Simulation summary

DFT-PBEsol predicts that LuCuZnAl (space group #216) has a resistivity at 300 K of a square wire 8 nm wide of 19.6 μΩ cm. DFT-PBEsol gives ordered Hf0.5Zr0.5Si (space group #38) a resistivity at 300 K of a square wire 8 nm wide of 33.0 μΩ cm. DFT-PBEsol gives ordered Mg0.5Zn0.5Rh (space group #225) a resistivity at 300 K of a square wire 8 nm wide of 17.0 μΩ cm. DFT-PBEsol predicts that CaLaSi2H2 (space group #38) has a resistivity at 300 K of a square wire 8 nm wide of 27.7 μΩ cm. DFT-PBEsol gives InThTe (space group #129) a resistivity at 300 K of a square wire 8 nm wide of 35.4 μΩ cm. DFT-PBEsol predicts that Li2CuSi (space group #216) has a resistivity at 300 K of a square wire 8 nm wide of 16.6 μΩ cm and a product of density and phonon-limited resistivity at 300 K of 23.1 μΩ cm g/cm³. DFT-PBEsol gives Na2MgIn3 (space group #123) a resistivity at 300 K of a square wire 8 nm wide of 13.9 μΩ cm. DFT-PBEsol predicts that D022 hafnium trialuminide has a resistivity at 300 K of a square wire 8 nm wide of 27.6 μΩ cm. DFT-PBEsol predicts that SrIr2Ge2 (space group #139) has a resistivity at 300 K of a square wire 8 nm wide of 25.5 μΩ cm. DFT-PBEsol predicts that HfCu2 (space group #139) has a resistivity at 300 K of a square wire 8 nm wide of 46.2 μΩ cm. DFT-PBEsol gives ZrTeS (space group P-3m1) a resistivity at 300 K of a square wire 8 nm wide of 71.5 μΩ cm. DFT-PBEsol gives fluorite protactinium dioxide a resistivity at 300 K of a square wire 8 nm wide of 55.7 μΩ cm. DFT-PBEsol gives HfGeSe (space group #129) a resistivity at 300 K of a square wire 8 nm wide of 53.6 μΩ cm. DFT-PBEsol gives Zr2CO (space group #166) a resistivity at 300 K of a square wire 8 nm wide of 22.4 μΩ cm. DFT-PBEsol gives Li4PdH4 (space group #139) a resistivity at 300 K of a square wire 8 nm wide of 38.5 μΩ cm. DFT-PBEsol predicts that Cu2Al3 (space group #164) has a resistivity at 300 K of a square wire 8 nm wide of 24.2 μΩ cm.